We ran PBEsol+DMFT at 600 K with no U on the anions, paramagnetic, from the conductivity under 0.5 eV on Mn2CrO6 (P42/mnm) (double counting: following, bands: pbesol, kelvin: 600, wavelength: 633) (remark: as a metal, which may be false) and found that its plasma energy from the DMFT conductivity integrated up to 0.5 eV is 1.40 eV.